Computed values

formula & space group & case & theory & cell volume per atom [Å3/atom] \\
\hline
FeCo$_{3}$Pd & Imm2 & - & MACE-MPA-0 (machine-learned potential) & 12 \\
La$_{2}$Al$_{2}$Pb$_{3}$Ge & P3m1 & -1.6% [11-20] uniaxial strain & PET-OMAD-S (machine-learned potential) & 28 \\
Lu$_{3}$PBi$_{2}$ & P-3m1 & ε$_{biax}$ = -0.75% in the (0001) plane & PBEsol & 25 \\
Zn$_{8}$SeTe$_{7}$ & Pmm2 & - & optB88-vdW+U & 28 \\
TaNbAs$_{2}$ & Pc & - & r2SCAN & 17 \\
BaCaZr2O6 & Amm2 & - & WC & 14 \\
B2 WMo & - & ε$_{biax}$ = -1% in the (001) plane & EAM (force field) & 16 \\
Pb5HgSe3Te3 & P3m1 & - & r2SCAN & 31 \\